Simulation summary

At the r²SCAN+D3(BJ) level, CrO2 (R3m) (remark: doubtful: the gap is so narrow that the bands may be crossed or inverted) shows a computed bandgap of 0.1 eV.

At the PET-MAD-S 1.6 (machine-learned potential) level, Ga2La3Zn (P4/mmm) shows a minimum optical phonon frequency ω_min at the Γ point (imaginary modes negative) of 49.19 1/cm.